Q: What does HISS give for O_i defect in amorphous In-Ga-Zn oxide, cation ratio In:Ga:Zn = 4:1:1 (at a site where it rests at charge 0 as a peroxide ion, with O bonded to Ga at 2.00 Å, In at 2.26 Å, Zn at 2.30 Å, and O bonded to Zn at 1.99 Å, Ga at 2.03 Å, In at 2.28 Å) (remark: a learned potential made the glass; not checked against measurements, and a related check on crystals missed; a single hole may be bound too weakly; one site in one model; includes a lasting rearrangement of the glass)?
A: The effective correlation energy U is 0.20 eV.

Q: What does HSE06 hybrid DFT give for the O interstitial at the SiO₂/Si₀.₇₅Ge₀.₂₅(001) interface (Si₀.₇₅Ge₀.₂₅ strained to Si) (0.1 Å into the Si0.75Ge0.25 from interface 1, bonded to 2 Si at charge 0, bonded to 2 Si at charge -2) (remark: one site in one model; its rebonding leaves an atom further out short of a bond; this method missed its lab check)?
A: The effective electron correlation energy, U_eff, of the defect in charge state -1 is -2.70 eV.

Task: estimate the TASK result for a silicon vacancy near the interface of silicon pseudomorphic to Si₀.₇₅Ge₀.₂₅(001) (7.4 Å into the Si from interface 1, at a site bonded to 4 Si) (remark: one site in one model; the same calculation in HSE06 missed its lab check).
Answer: effective electron correlation energy, U_eff, of the defect in charge state +1 0.07 eV, effective electron correlation energy, U_eff, of the defect in charge state 0 0.66 eV and effective electron correlation energy, U_eff, of the defect in charge state -1 0.16 eV

Q: What does HISS give for interstitial H near the interface of Al2O3 on In0.5Ga0.5As(110) (0.1 Å into the amorphous Al2O3 from interface 2, the lower (110) face of In0.5Ga0.5As against Al2O3, bonded to 1 As at charge +1, bonded to 1 As at charge -1) (remark: one site in one model; not converged with the cell's size; the same calculation in HSE06 missed its lab check)?
A: The effective electron correlation energy, U_eff, of the defect in charge state 0 is -2.14 eV.

Task: estimate the HISS result for an O vacancy near the interface of SiO2 on GaN(1-100) (3.9 Å into the amorphous SiO2 from interface 1, at a site bonded to 2 Si) (remark: one site in one model; the same calculation in HSE06 missed its lab check).
Answer: effective electron correlation energy, U_eff, of the defect in charge state +1 -1.11 eV

Task: estimate the HISS result for Ga vacancy near the pseudomorphic Al₀.₂₅Ga₀.₇₅N/GaN(0001) interface (4.2 Å into the GaN from interface 2, the N face, (000-1), of GaN against Al0.25Ga0.75N, at a site bonded to 4 N) (remark: one site in one model; the defect moves or rebonds away from this site; a broken-symmetry spin state; the same calculation in HSE06 missed its lab check).
Answer: effective electron correlation energy, U_eff, of the defect in charge state +1 1.01 eV

Q: What does r2SCAN meta-GGA give for (O₂)_i in low-density a-InGaZnO₄ (ρ = 4.75 g cm⁻³) (mean over sites beside voids) (remark: a learned potential made the glass; not checked against measurements, and a related check on crystals missed)?
A: The effective correlation energy U is 0.47 eV.

Q: What does HISS give for interstitial H near the interface of Si2N2O on Si(001) (2.7 Å into the Si from interface 1, bonded to 1 N at charge +1, bonded to 1 Si at charge -1) (remark: one site in one model; its depth differs with its charge; the same calculation in HSE06 missed its lab check)?
A: The effective electron correlation energy, U_eff, of the defect in charge state 0 is -0.52 eV.

Q: What does HSE06 hybrid DFT give for extra O atom at an interstitial site near the amorphous Al₂O₃/amorphous SiO₂ interface (2.6 Å into the amorphous Al2O3 from interface 1, bonded to 1 Al + 1 Si at charge +1, bonded to 1 Al + 1 Si at charge -2) (remark: one site in one model; includes a wider rearrangement of the stack; the defect moves or rebonds away from this site; not converged with the cell's size; an unsure charge correction; its depth differs with its charge; this method missed its lab check)?
A: The effective electron correlation energy, U_eff, of the defect in charge state -1 is 0.33 eV.

Task: estimate the r2SCAN meta-GGA result for interstitial H near the interface of SiO2 on Si0.5Ge0.5(001) strained to Si (0.6 Å into the amorphous SiO2 from interface 1, bonded to 2 Si at charge +1, bonded to 1 Si at charge -1) (remark: one site in one model; its rebonding leaves an atom further out short of a bond; the same calculation in HSE06 missed its lab check).
Answer: effective electron correlation energy, U_eff, of the defect in charge state 0 -0.10 eV

Q: What does r2SCAN meta-GGA give for the As_Ga substitutional defect near the HfO₂/GaAs(110) interface (1.1 Å into the GaAs from interface 2, the lower (110) face of GaAs against HfO2, at a site bonded to 3 As + 1 O) (remark: one site in one model; the same calculation in HSE06 missed its lab check)?
A: The effective electron correlation energy, U_eff, of the defect in charge state +1 is -0.22 eV.

Q: What does TASK give for interstitial H near the interface of Si3N4 on the polar faces of Al0.25Ga0.75N (0.1 Å into the amorphous Si3N4 from interface 2, the N face, (000-1), of Al0.25Ga0.75N against Si3N4, bonded to 1 N at charge +1, bonded to 1 Si at charge -1) (remark: one site in one model; the H stays a proton, with its electrons on the stack's own atoms; the same calculation in HSE06 missed its lab check)?
A: The effective electron correlation energy, U_eff, of the defect in charge state 0 is -1.53 eV.

Task: estimate the r2SCAN meta-GGA result for extra O atom at an interstitial site near the amorphous Al₂O₃/amorphous InGaZnO₄ interface (0.5 Å into the amorphous InGaZnO4 from interface 2, bonded to 1 O + 1 Zn at charge +2, bonded to 1 Al + 2 In + 1 Zn at charge -2) (remark: one site in one model; not converged with the cell's size; its depth differs with its charge; the same calculation in HSE06 missed its lab check).
Answer: effective electron correlation energy, U_eff, of the defect in charge state 0 0.11 eV

Q: What does TASK give for an O vacancy near the interfaces of HfO₂ over SiO₂ on Si(001) (1.7 Å into the amorphous SiO2 from interface 3, the second interface of SiO2 with HfO2, at a site bonded to 2 Si) (remark: one site in one model; not converged with the cell's size; the same calculation in HSE06 missed its lab check)?
A: The effective electron correlation energy, U_eff, of the defect in charge state +1 is -1.95 eV.

Q: What does HISS give for a Ge vacancy near the interface in a HfO₂/SiO₂/Si₀.₇₅Ge₀.₂₅(001) stack, Si₀.₇₅Ge₀.₂₅ strained to Si (7.3 Å into the Si0.75Ge0.25 from interface 4, the lower (001) face of Si0.75Ge0.25 against SiO2, at a site bonded to 1 Ge + 3 Si) (remark: one site in one model; the defect moves or rebonds away from this site; not converged with the cell's size; the same calculation in HSE06 missed its lab check)?
A: The effective electron correlation energy, U_eff, of the defect in charge state -1 is 0.50 eV.

Q: What does DD-PBE0 give for oxygen interstitial defect in a-In-Zn-O, In/Zn = 1/3 (at a site where it rests at charge 0 as a peroxide ion, with O bonded to Zn at 2.01 Å, Zn at 2.09 Å, In at 2.21 Å, and O bonded to Zn at 1.97 Å, In at 2.15 Å) (remark: a learned potential made the glass; not checked against measurements, and a related check on crystals missed; a single hole may be bound too weakly; one site in one model)?
A: The effective correlation energy U is -1.05 eV.

Q: What does HISS give for interstitial H near the nitrided SiO₂/4H-SiC(11-20) interface (2.3 Å into the amorphous SiO2 from interface 1, bonded to 1 N at charge +1, bonded to 1 Si at charge -1) (remark: one site in one model; its depth differs with its charge; the same calculation in HSE06 missed its lab check)?
A: The effective electron correlation energy, U_eff, of the defect in charge state 0 is -2.25 eV.

Task: estimate the HSE06 hybrid DFT result for extra O atom at an interstitial site near the amorphous Al₂O₃/amorphous In₃GaZn₂O₈ interface (0.3 Å into the amorphous Al2O3 from interface 1, bonded to 3 Al at charge 0, bonded to 3 Al + 1 In at charge -2) (remark: one site in one model; the defect moves or rebonds away from this site; its depth differs with its charge; this method missed its lab check).
Answer: effective electron correlation energy, U_eff, of the defect in charge state -1 -0.80 eV

Task: estimate the TASK result for an O vacancy near the interfaces of ZrO₂ over SiO₂ on Si(001) (0.1 Å into the amorphous ZrO2 from interface 3, the second interface of SiO2 with ZrO2, at a site bonded to 1 Si + 2 Zr) (remark: one site in one model; a lower structure may be missing; the same calculation in HSE06 missed its lab check).
Answer: effective electron correlation energy, U_eff, of the defect in charge state +1 -1.69 eV

Q: What does HSE06 hybrid DFT give for interstitial H in the GeO₂/Ge(110) interface region (0.9 Å into the amorphous GeO2 from interface 2, bonded to 1 O at charge +1, bonded to 1 O at charge -1) (remark: one site in one model; includes a wider rearrangement of the stack; the H stays a proton, with its electrons on the stack's own atoms; this method missed its lab check)?
A: The effective electron correlation energy, U_eff, of the defect in charge state 0 is -0.41 eV.

Q: What does HSE06 (relaxed in HSE06) give for O_i defect in amorphous In-Ga-Zn oxide, cation ratio In:Ga:Zn = 2:1:3 (at a site where it rests at charge 0 as a peroxide ion, with O bonded to Zn at 2.01 Å, Ga at 2.13 Å, Zn at 2.39 Å, and O bonded to Zn at 1.98 Å, Zn at 2.09 Å, In at 2.50 Å) (remark: a learned potential made the glass; not checked against measurements, and a related check on crystals missed; one site in one model; includes a lasting rearrangement of the glass)?
A: The effective correlation energy U is -0.63 eV.

Task: estimate the TASK result for extra C atom at an interstitial site near the amorphous HfO₂/amorphous InGaZn₄O₇ interface (4.5 Å into the amorphous InGaZn4O7 from interface 2, bonded to 3 O at charge +4, bonded to 1 Ga + 2 O at charge +2) (remark: one site in one model; includes a wider rearrangement of the stack; the defect moves or rebonds away from this site; not converged with the cell's size; the same calculation in HSE06 missed its lab check).
Answer: effective electron correlation energy, U_eff, of the defect in charge state +3 -1.07 eV

Task: estimate the HISS result for extra N atom at an interstitial site near the amorphous Al₂O₃/amorphous InGa₃Zn₂O₈ interface (0.7 Å into the amorphous InGa3Zn2O8 from interface 2, bonded to 1 In + 2 O at charge +3, bonded to 1 Ga + 1 O + 2 Zn at charge -1) (remark: one site in one model; includes a wider rearrangement of the stack; not converged with the cell's size; the same calculation in HSE06 missed its lab check).
Answer: effective electron correlation energy, U_eff, of the defect in charge state +2 0.47 eV

Q: What does TASK give for an O vacancy near the nitrided SiO₂/Si(110) interface (3.4 Å into the amorphous SiO2 from interface 1, at a site bonded to 2 Si) (remark: one site in one model; the same calculation in HSE06 missed its lab check)?
A: The effective electron correlation energy, U_eff, of the defect in charge state +1 is -1.53 eV.